First-principles data

crystal	space group	case	functional	result	experiment
AlInN2	P3m1, no. 156	-	HSE06@PBE	calculated band-gap energy 2.1 eV	Al0.5In0.5N (alloy, wurtzite, P63mc): optical gap 2.56 eV (film, sputtered on sapphire, degenerate n-type 10^20-10^21 cm-3, Burstein-Moss shifted)
Cd3ZnSSe3	Cm, no. 8	+3% biaxial strain in the (001) plane, other dimensions held	PBE	energy relative to the unstrained structure 15.27 meV/atom; average in-plane stress (σ_xx + σ_yy)/2 (tensile > 0) 2.779 GPa	-